Calculated properties

With r2SCAN, we obtain for orthorhombic PdAg2Al6 [Immm] an electrons per atom (filled shells, Pd 4d) of 9.3, a band centre from the Fermi level (filled shells, Pd 4d) of -4.44 eV, an electrons per atom (filled shells, Ag 4d) of 9.7, a band centre from the Fermi level (filled shells, Ag 4d) of -6.36 eV, an electrons per atom (filled shells, Al 3p) of 2.2 and a band centre from the Fermi level (filled shells, Al 3p) of -3.38 eV. Calculations on rhombohedral Mg2Pd4GaSn [R-3m] with r2SCAN yield an electrons per atom (filled shells, Pd 4d) of 9.5, a band centre from the Fermi level (filled shells, Pd 4d) of -3.44 eV, an electrons per atom (filled shells, Ga 4s) of 1.3, a band centre from the Fermi level (filled shells, Ga 4s) of -7.22 eV, an electrons per atom (filled shells, Ga 4p) of 2.6 and a band centre from the Fermi level (filled shells, Ga 4p) of -3.55 eV. Calculations on orthorhombic TaIrSe4 [Pmn21] with r2SCAN+rVV10 yield an electrons per atom (filled shells, Ir 5d) of 7.6, a band centre from the valence band top (filled shells, Ir 5d) of -3.42 eV, an electrons per atom (filled shells, Ta 5d) of 3.8, an electrons per atom (filled shells, Se 4p) of 4.3 and a band centre from the valence band top (filled shells, Se 4p) of -3.42 eV. With r2SCAN+rVV10, we obtain for Cs5NpSe6 [C2/m] an electrons per atom (filled shells, Cs 5p) of 6.0, a band centre from the Fermi level (filled shells, Cs 5p) of -8.18 eV, an electrons per atom (filled shells, Np 6d) of 2.7, an electrons per atom (filled shells, Np 5f) of 3.9, a band centre from the Fermi level (filled shells, Np 5f) of -1.00 eV and an electrons per atom (filled shells, Se 4p) of 4.7. With r2SCAN, we obtain for β1-NiZn an electrons per atom (filled shells, Ni 3d) of 9.1, a band centre from the Fermi level (filled shells, Ni 3d) of -1.85 eV, an electrons per atom (filled shells, Zn 3d) of 10 and a band centre from the Fermi level (filled shells, Zn 3d) of -7.47 eV. Calculations on triclinic Na4HfO4 [P-1] with r2SCAN yield an electrons per atom (filled shells, Hf 5d) of 2.0, a band centre from the valence band top (filled shells, Hf 5d) of -1.70 eV, an electrons per atom (filled shells, O 2p) of 5.1 and a band centre from the valence band top (filled shells, O 2p) of -0.98 eV. With r2SCAN, we obtain for tetragonal YCrIn5 [P4/mmm] an electrons per atom (filled shells, Y 4d) of 2.3, a band centre from the Fermi level (filled shells, Y 4d) of -2.43 eV, an electrons per atom (filled shells, Cr 3d) of 5.1, a band centre from the Fermi level (filled shells, Cr 3d) of -2.10 eV, an electrons per atom (filled shells, In 5s) of 1.1 and a band centre from the Fermi level (filled shells, In 5s) of -5.73 eV. With r2SCAN, we obtain for orthorhombic GdSi [Pnma] an electrons per atom (filled shells, Gd 5d) of 2.3, a band centre from the Fermi level (filled shells, Gd 5d) of -2.02 eV, an electrons per atom (filled shells, Gd 4f) of 7.0, a band centre from the Fermi level (filled shells, Gd 4f) of -5.12 eV, an electrons per atom (filled shells, Si 3p) of 2.9 and a band centre from the Fermi level (filled shells, Si 3p) of -2.88 eV. With r2SCAN, we obtain for cubic CaCo4Sn12 [Im-3] an electrons per atom (filled shells, Co 3d) of 8.0, a band centre from the Fermi level (filled shells, Co 3d) of -1.61 eV, an electrons per atom (filled shells, Sn 5s) of 1.6, a band centre from the Fermi level (filled shells, Sn 5s) of -6.94 eV, an electrons per atom (filled shells, Sn 5p) of 2.6 and a band centre from the Fermi level (filled shells, Sn 5p) of -2.82 eV. With r2SCAN, we obtain for monoclinic Sr2Zn3F10 [C2/m] an electrons per atom (filled shells, Zn 3d) of 10, a band centre from the valence band top (filled shells, Zn 3d) of -3.06 eV, an electrons per atom (filled shells, F 2p) of 5.8 and a band centre from the valence band top (filled shells, F 2p) of -2.73 eV. Calculations on orthorhombic La3RhZn [Fmmm] with r2SCAN yield an electrons per atom (filled shells, Zn 3d) of 9.9 and a band centre from the Fermi level (filled shells, Zn 3d) of -7.07 eV. Calculations on tetragonal SrAg2Zn2 [I4/mmm] with r2SCAN yield an electrons per atom (filled shells, Ag 4d) of 9.9, a band centre from the Fermi level (filled shells, Ag 4d) of -5.19 eV, an electrons per atom (filled shells, Zn 3d) of 10 and a band centre from the Fermi level (filled shells, Zn 3d) of -7.55 eV. With r2SCAN, we obtain for hexagonal Ta4SnC2As [P-6m2] an electrons per atom (filled shells, C 2p) of 3.3, a band centre from the Fermi level (filled shells, C 2p) of -5.31 eV, an electrons per atom (filled shells, As 4s) of 1.5, a band centre from the Fermi level (filled shells, As 4s) of -12.34 eV, an electrons per atom (filled shells, As 4p) of 3.7 and a band centre from the Fermi level (filled shells, As 4p) of -4.41 eV. Calculations on orthorhombic Y3Pd3Cu [Imm2] with r2SCAN yield an electrons per atom (filled shells, Y 4d) of 1.9, a band centre from the Fermi level (filled shells, Y 4d) of -2.35 eV, an electrons per atom (filled shells, Pd 4d) of 9.3, a band centre from the Fermi level (filled shells, Pd 4d) of -3.40 eV, an electrons per atom (filled shells, Cu 3d) of 9.7 and a band centre from the Fermi level (filled shells, Cu 3d) of -3.07 eV. Calculations on monoclinic Pd3AuBi [P21/m] with r2SCAN yield an electrons per atom (filled shells, Bi 6p) of 3.1 and a band centre from the Fermi level (filled shells, Bi 6p) of -4.19 eV. With r2SCAN, we obtain for Sc5InGa3 [P63/mcm] an electrons per atom (filled shells, Sc 3d) of 1.8, a band centre from the Fermi level (filled shells, Sc 3d) of -1.52 eV, an electrons per atom (filled shells, In 5s) of 1.2, a band centre from the Fermi level (filled shells, In 5s) of -5.83 eV, an electrons per atom (filled shells, In 5p) of 2.1 and a band centre from the Fermi level (filled shells, In 5p) of -3.32 eV. Calculations on hexagonal CrW3S8 [P-6m2] with r2SCAN+rVV10 yield an electrons per atom (filled shells, Cr 3d) of 5.0, a band centre from the Fermi level (filled shells, Cr 3d) of -2.90 eV, an electrons per atom (filled shells, W 5d) of 4.9, an electrons per atom (filled shells, S 3p) of 4.3 and a band centre from the Fermi level (filled shells, S 3p) of -3.96 eV. Calculations on triclinic C13H18N4S [P-1] with r2SCAN+rVV10 yield an electrons per atom (filled shells, C 2p) of 2.8, a band centre from the valence band top (filled shells, C 2p) of -4.69 eV, an electrons per atom (filled shells, H 1s) of 0.6, a band centre from the valence band top (filled shells, H 1s) of -4.93 eV, an electrons per atom (filled shells, N 2p) of 2.8 and a band centre from the valence band top (filled shells, N 2p) of -5.28 eV. With r2SCAN, we obtain for BaMgF4 [Cmc21] an electrons per atom (filled shells, Ba 5p) of 5.9, a band centre from the valence band top (filled shells, Ba 5p) of -8.16 eV, an electrons per atom (filled shells, F 2p) of 5.8 and a band centre from the valence band top (filled shells, F 2p) of -1.03 eV. Calculations on orthorhombic FrCuMgSe2 [Cmme] with r2SCAN+rVV10 yield an electrons per atom (filled shells, Cu 3d) of 9.8, a band centre from the valence band top (filled shells, Cu 3d) of -1.20 eV, an electrons per atom (filled shells, Se 4p) of 5.2 and a band centre from the valence band top (filled shells, Se 4p) of -2.24 eV. With r2SCAN+U+rVV10, we obtain for trigonal Cs3Cu2MnCl9 [P-3m1] an electrons per atom (filled shells, Cl 3p) of 5.6 and a band centre from the Fermi level (filled shells, Cl 3p) of -2.15 eV. With r2SCAN, we obtain for orthorhombic Hf4RhN2 [Cmcm] an electrons per atom (filled shells, Hf 5d) of 2.7, a band centre from the Fermi level (filled shells, Hf 5d) of -2.95 eV, an electrons per atom (filled shells, Rh 4d) of 8.2, a band centre from the Fermi level (filled shells, Rh 4d) of -3.34 eV, an electrons per atom (filled shells, N 2p) of 4.1 and a band centre from the Fermi level (filled shells, N 2p) of -5.26 eV. Calculations on pyrochlore-type Pd2In2O7 with r2SCAN yield an electrons per atom (filled shells, O 2p) of 4.8 and a band centre from the valence band top (filled shells, O 2p) of -2.87 eV. Calculations on monoclinic La3Ir2Ga4 [C2/m] with r2SCAN yield an electrons per atom (filled shells, Ga 4s) of 1.1, a band centre from the Fermi level (filled shells, Ga 4s) of -6.43 eV, an electrons per atom (filled shells, Ga 4p) of 2.1 and a band centre from the Fermi level (filled shells, Ga 4p) of -2.43 eV.